{"compound": "Fe4Cd3Ge", "space_group": "P4/mmm", "method": "hybrid DFT (HSE06)", "remark": "doubtful: it relaxed to a cell whose proportions differ from the given one's by over 8%", "total magnetic moment per atom [μB/atom]": 1.53}
{"compound": "Rh4Fe", "space_group": "R-3m", "system": "pressure: 8 GPa", "method": "DFT (PBEsol)", "remark": "doubtful", "total magnetic moment per atom [μB/atom]": 0.49}